Computed values

formula	space group	functional	result
Ac3AuSiS7	P63	r2SCAN+rVV10	Vzz at the Ac nucleus 17.2 ×10²¹ V/m²; (Vxx − Vyy)/Vzz at the Ac site 0.98; Vzz at the Si nucleus -0.80 ×10²¹ V/m²; (Vxx − Vyy)/Vzz at the Si site 0.00
CaAg8Bi3	P3m1	r²SCAN	Vzz at the Ca nucleus -0.69 ×10²¹ V/m²; (Vxx − Vyy)/Vzz at the Ca site 0.00; Ca NQCC (absolute value) 0.685 MHz; frequency of the uppermost Ca NQR line 0.147 MHz
SrAg2Au3	Cmcm	r²SCAN	Vzz at the Sr nucleus 3.40 ×10²¹ V/m²; (Vxx − Vyy)/Vzz at the Sr site 0.68; Sr NQCC (absolute value) 25.1 MHz; frequency of the uppermost Sr NQR line 4.02 MHz; Vzz at the Ag nucleus -4.82 ×10²¹ V/m²; (Vxx − Vyy)/Vzz at the Ag site 0.84
V4W4Cr	I4/mmm	r²SCAN	Vzz at the Cr nucleus 1.18 ×10²¹ V/m²; (Vxx − Vyy)/Vzz at the Cr site 0.00; Cr NQCC (absolute value) 4.29 MHz; frequency of the uppermost Cr NQR line 2.14 MHz
ScAu6Zn8	R-3	r²SCAN	Vzz at the Sc nucleus 5.52 ×10²¹ V/m²; (Vxx − Vyy)/Vzz at the Sc site 0.00; Sc NQCC (absolute value) 29.4 MHz; frequency of the uppermost Sc NQR line 6.29 MHz
Ca3Au4Al2	C2/m	r²SCAN	Vzz at the Al nucleus 2.14 ×10²¹ V/m²; (Vxx − Vyy)/Vzz at the Al site 0.59; Al NQCC (absolute value) 7.58 MHz; frequency of the uppermost Al NQR line 2.15 MHz
Ca2InN	R-3m	r²SCAN	Vzz at the Ca nucleus 0.77 ×10²¹ V/m²; (Vxx − Vyy)/Vzz at the Ca site 0.00; Ca NQCC (absolute value) 0.759 MHz; frequency of the uppermost Ca NQR line 0.163 MHz; Vzz at the In nucleus -9.91 ×10²¹ V/m²; (Vxx − Vyy)/Vzz at the In site 0.00
NaAcOBr2	P4/nmm	r2SCAN+rVV10	Vzz at the O nucleus 0.41 ×10²¹ V/m²; (Vxx − Vyy)/Vzz at the O site 0.00; O NQCC (absolute value) 0.255 MHz; frequency of the uppermost O NQR line 0.076 MHz
K2Co(CO3)2·4H2O	P21/c	r2SCAN+U+rVV10	Vzz at the K nucleus 1.74 ×10²¹ V/m²; (Vxx − Vyy)/Vzz at the K site 0.11; K NQCC (absolute value) 2.53 MHz; frequency of the uppermost K NQR line 1.27 MHz; Vzz at the Co nucleus 10.0 ×10²¹ V/m²; (Vxx − Vyy)/Vzz at the Co site 0.85
Ni3B7O13Cl	F-43c	r2SCAN+U	Vzz at the Ni nucleus 14.7 ×10²¹ V/m²; (Vxx − Vyy)/Vzz at the Ni site 0.00; Ni NQCC (absolute value) 57.5 MHz; frequency of the uppermost Ni NQR line 28.7 MHz; Vzz at the Cl nucleus -0.02 ×10²¹ V/m²; (Vxx − Vyy)/Vzz at the Cl site 0.00
C10H10Br4I2N2O2U	P-1	r2SCAN+rVV10	Vzz at the N nucleus 1.80 ×10²¹ V/m²; (Vxx − Vyy)/Vzz at the N site 0.51; N NQCC (absolute value) 0.890 MHz; frequency of the uppermost N NQR line 0.781 MHz; Vzz at the U nucleus 64.7 ×10²¹ V/m²; (Vxx − Vyy)/Vzz at the U site 0.03
RaNiOsO6	P312	r2SCAN+U	Vzz at the Ra nucleus -12.4 ×10²¹ V/m²; (Vxx − Vyy)/Vzz at the Ra site 0.00; Vzz at the Ni nucleus 0.97 ×10²¹ V/m²; (Vxx − Vyy)/Vzz at the Ni site 0.01; Ni NQCC (absolute value) 3.79 MHz; frequency of the uppermost Ni NQR line 1.90 MHz